DFT results

According to mBEEF, triclinic GaSH [P1, triclinic] (remark: doubtful: it includes the strain energy of another functional's geometry) has a formation enthalpy of -0.5 eV atom⁻¹.

At the r2SCAN level, Fe3PtSi4 [R3] shows a formation enthalpy of -0.3 eV atom⁻¹.

At the PBEsol level, tetragonal Pt<sub>5</sub>NiPdSi<sub>2</sub> [I-4m2, tetragonal] shows a formation enthalpy of -0.4 eV atom⁻¹.

According to HSE06, tetragonal AgIn<sub>6</sub>Sn [P4/mmm, tetragonal] has a formation enthalpy of 0.0 eV atom⁻¹.